First-principles data

a-In–Te (19 at.% In and 81 at.% Te)
functional: r2SCAN+rVV10
remark: a learned potential made the glass; this method failed its lab check; its conductivities tend to be low
Allen-Feldman thermal conductivity at 300 K: 0.135 W/(m K)
thermal diffusivity at 300 K: 0.120 mm²/s

amorphous titanium tantalum bismuth oxide (Ta/(Ti+Ta+Bi) = 0.25, Bi/(Ti+Ta+Bi) = 0.19)
functional: r2SCAN+rVV10
remark: a learned potential made the glass; this method failed its lab check; its conductivities tend to be low
Allen-Feldman thermal conductivity at 300 K: 0.814 W/(m K)
thermal diffusivity at 300 K: 0.342 mm²/s

a-In-Ga-Zn-O (cation ratio In:Ga:Zn = 40:33:27)
functional: r2SCAN+rVV10
remark: a learned potential made the glass
Cahill-Pohl minimum thermal conductivity at 300 K: 0.93 W/(m K)
Cahill-Pohl minimum thermal conductivity at high temperature: 1.0 W/(m K)
longitudinal speed of sound: 5.05 km/s
transverse speed of sound: 2.57 km/s

amorphous Si66Al34 oxynitride with 11% N
functional: r2SCAN+rVV10
remark: a learned potential made the glass
mean Born charge (Al): 2.68 e
mean Born charge (N): -1.99 e
mean Born charge (O): -1.70 e
mean Born charge (Si): 3.17 e

a-SiAlON (20.2 at.% Si, 19.4 at.% Al, 41.6 at.% O and 18.7 at.% N)
functional: r2SCAN+rVV10
remark: a learned potential made the glass
harmonic heat capacity (100 K): 0.215 J/(g K)
harmonic heat capacity (150 K): 0.378 J/(g K)
harmonic heat capacity (200 K): 0.522 J/(g K)
harmonic heat capacity (250 K): 0.644 J/(g K)
harmonic heat capacity (300 K): 0.744 J/(g K)
harmonic heat capacity (400 K): 0.891 J/(g K)

amorphous tin gallium zinc oxide (Ga/(Sn+Ga+Zn) = 0.35, Zn/(Sn+Ga+Zn) = 0.19)
functional: r2SCAN+rVV10
remark: a learned potential made the glass; this method failed its lab check; its conductivities tend to be low
Allen-Feldman thermal conductivity (100 K): 0.462 W/(m K)
Allen-Feldman thermal conductivity (150 K): 0.621 W/(m K)
Allen-Feldman thermal conductivity (200 K): 0.729 W/(m K)
Allen-Feldman thermal conductivity (250 K): 0.804 W/(m K)
Allen-Feldman thermal conductivity (400 K): 0.921 W/(m K)
Allen-Feldman thermal conductivity (500 K): 0.956 W/(m K)

amorphous Ge21Sb13Te66
functional: r2SCAN+rVV10
remark: a learned potential made the glass
density: 5.57 g/cm³

a-SiMgON (34.2 at.% Si, 9.6 at.% Mg, 12.4 at.% O and 43.8 at.% N)
functional: r2SCAN+rVV10
remark: a learned potential made the glass
harmonic heat capacity (100 K): 0.196 J/(g K)
harmonic heat capacity (150 K): 0.357 J/(g K)
harmonic heat capacity (200 K): 0.501 J/(g K)
harmonic heat capacity (250 K): 0.625 J/(g K)
harmonic heat capacity (300 K): 0.729 J/(g K)
harmonic heat capacity (400 K): 0.881 J/(g K)

amorphous Ga45In30Zn25 oxide
functional: r2SCAN with HSE06's shift
remark: a learned potential made the glass
refractive index at 633 nm: 2.002

amorphous silicon calcium aluminum oxide (Ca/(Si+Ca+Al) = 0.16, Al/(Si+Ca+Al) = 0.11)
functional: r2SCAN+rVV10
remark: a learned potential made the glass; this method failed its lab check; its conductivities tend to be low
Allen-Feldman thermal conductivity at 300 K: 0.855 W/(m K)
thermal diffusivity at 300 K: 0.481 mm²/s

a-SiTe (atomic ratio Si:Te = 10:90)
functional: r2SCAN+rVV10
remark: a learned potential made the glass; this method failed its lab check; its conductivities tend to be low
Allen-Feldman thermal conductivity (600 K): 0.126 W/(m K)

amorphous zinc germanium tungsten oxide (Ge/(Zn+Ge+W) = 0.25, W/(Zn+Ge+W) = 0.1)
functional: r2SCAN+rVV10
remark: a learned potential made the glass; this method failed its lab check; its conductivities tend to be low
Allen-Feldman thermal conductivity (600 K): 0.719 W/(m K)

a-LaScAlHfON (17 at.% La, 11.7 at.% Sc, 6.5 at.% Al, 5.2 at.% Hf, 52.5 at.% O and 7.2 at.% N)
functional: r2SCAN
remark: a learned potential made the glass
static dielectric constant: 20.048

amorphous titanium hafnium magnesium oxide (Hf/(Ti+Hf+Mg) = 0.27, Mg/(Ti+Hf+Mg) = 0.1)
functional: r2SCAN+rVV10
remark: a learned potential made the glass
density: 5.578 g/cm³
Young's modulus: 128.390 GPa
mean coordination of the cations: 5.837
mean bond length: 2.003 Å
formation energy: -3.398 eV/atom

a-Si0.696C0.109N0.196:H (8 at.% H, ρ = 2.535 g/cm³)
functional: r2SCAN+rVV10
remark: a learned potential made the glass
electronic dielectric constant: 11.7
static dielectric constant: 14.8

a-SiAlON (24 at.% Si, 16.7 at.% Al, 31.4 at.% O and 27.8 at.% N)
functional: r2SCAN+rVV10
remark: a learned potential made the glass
harmonic heat capacity (100 K): 0.202 J/(g K)
harmonic heat capacity (150 K): 0.362 J/(g K)
harmonic heat capacity (200 K): 0.506 J/(g K)
harmonic heat capacity (250 K): 0.630 J/(g K)
harmonic heat capacity (300 K): 0.732 J/(g K)
harmonic heat capacity (400 K): 0.882 J/(g K)